{"compound": "the reaction Al(CH3)2F* → Al(CH3)2* + F* on Mo(110)", "method": "r2SCAN+rVV10//rev-vdW-DF2", "remark": "the same calculation in rev-vdW-DF2 missed its lab check; a pose with a barely broken bond is lower", "energy barrier for the surface reaction from the adsorbed initial state [eV]": 0.54}
{"compound": "the reaction Ru(cyclo[C(CH(CH2)(CH3))CHCHC(CH3)CHCH])* → Ru* + cyclo[C(CH(CH2)(CH3))CHCHC(CH3)CHCH]* on Ru(10-15)", "method": "rev-vdW-DF2", "remark": "this method missed its lab check; the barrier may be far too high, as the path may not begin at the reactant's lowest pose", "energy barrier for the surface reaction from the adsorbed initial state [eV]": 0.94}
{"compound": "reaction Hhfac* → hfac* + H* on Ir(111)", "system": "Hhfac: hexafluoroacetylacetone (enol), hfac: hexafluoroacetylacetonate", "method": "optB88-vdW//rev-vdW-DF2", "remark": "the same calculation in rev-vdW-DF2 missed its lab check", "energy barrier for the surface reaction from the adsorbed initial state [eV]": 0.69, "E_TS − E(gas-phase reactant) [eV]": -1.04}
{"compound": "reaction RhO(cod)* → Rh(cod)* + O* on Rh(211)", "system": "cod: 1,5-cyclooctadiene", "method": "RPBE//rev-vdW-DF2", "energy barrier for the surface reaction from the adsorbed initial state [eV]": 0.20}
{"compound": "CH3CH2CH2CH2(a) → CH3CH2CH2CH(a) + H(a) on the Si-terminated (111) face of TiSi2, Strukturbericht C54", "method": "r2SCAN+rVV10//rev-vdW-DF2", "remark": "the same calculation in rev-vdW-DF2 missed its lab check", "energy barrier for the surface reaction from the adsorbed initial state [eV]": 0.93}
{"compound": "MoOBr* dissociation to MoBr* + O* over O-precovered (12.1 nm⁻²), Si-terminated tetragonal MoSi2(112)", "system": "lateral cell area: 1.24 nm²", "method": "RPBE//rev-vdW-DF2", "remark": "the surface itself rearranges; the layer rearranges into a higher form than its reference, and a lower one may exist; the layer has a lower arrangement that the search missed; the barrier may be too high, as the path starts above the reactants' lowest state; may include a further rebuilding of the surface", "energy barrier for the surface reaction from the adsorbed initial state [eV]": 2.41}
{"compound": "reaction HiPr-amd* → iPr-amd* + H* on Co/Si-terminated CoSi2(110)", "system": "HiPr-amd: N,N'-diisopropylacetamidine, iPr-amd: N,N'-diisopropylacetamidinate", "method": "r2SCAN+rVV10//rev-vdW-DF2", "remark": "the same calculation in rev-vdW-DF2 missed its lab check", "energy barrier for the surface reaction from the adsorbed initial state [eV]": 0.77, "E_TS − E(gas-phase reactant) [eV]": -1.27}